Computed values

According to hybrid DFT (HSE06), hexagonal Ru-Rh compound Ru5Rh (11-20) in P-6m2 (6.7 Å film) has a work function of 4.51 eV.

At the hybrid DFT (HSE06) level, neutral V_Zn (next to 4 Se) in rhombohedral Zn2Cd3Se4Te in R3m (40-atom cell, from the pure elements) (remark: doubtful: it includes the strain energy of another functional's geometry) shows a formation energy of 3.83 eV.

At the DFT (PBEsol) level, a (110) film of BaSrIn (about 14 Å thick, with Na for the outermost Ba) shows a mean distance to the nearest neighbour of 3.397 Å, a height between the outermost atoms of 11.31 Å and a distance from a replaced site to the nearest atom of the rest of the film of 3.383 Å.

At the DFT (r2SCAN) level, monoclinic ferrous tantalate in C2/m shows a calculated band gap of 0.90 eV.

According to DFT (r2SCAN), tetragonal La-Sc-Zn-In compound LaScZnIn in P42/mmc has a bulk modulus of 56 GPa.

According to DFT (LDA), trigonal AlSiO3 in P-31m has a formation energy of -3.11 eV/atom.

At the DFT (r2SCAN) level, tetragonal Hf-Ta-Ru compound Hf2TaRu (1 1 0) in P4/mmm (4.5 Å film) shows a mean distance to the nearest neighbour of 2.669 Å, a distance between the film's outermost nuclei of 2.345 Å and a shortest distance between two atoms of 2.641 Å.

At the DFT (r2SCAN) level, tetragonal OsCs2O2Cl4 (1 0 0) in I4/mmm (10.8 Å film) shows an ionization energy of 6.04 eV.

At the MACE-MPA-0+D3(BJ) (machine-learned potential) level, trigonal AsSeCl in P3m1 shows a shear modulus (Hill average) of 7.99 GPa, a Young's modulus (Hill average) of 20.84 GPa, an elastic constant C11 of 55.28 GPa, an elastic constant C12 of 23.69 GPa, an elastic constant C13 of 2.98 GPa and an elastic constant C33 of 19.36 GPa.

According to HSE12s, the (0001) surface of Ta2Mo3 in R-3m (4.6 Å film) has a calculated band gap of 0.00 eV.

According to hybrid DFT (HSE06), ReB2-type ruthenium diboride in P63/mmc has a density of states within about 0.2 eV of the Fermi level of 0.216 states/eV per atom.

At the DFT (r2SCAN) level, Si6CSn3Ge2 in C2 shows a density of states within about 0.4 eV of the Fermi level of 0.064 states/eV per atom and an energy of mixing from Si6CGe5 and Si6CSn5 in the C2 structure of 56.87 meV/atom.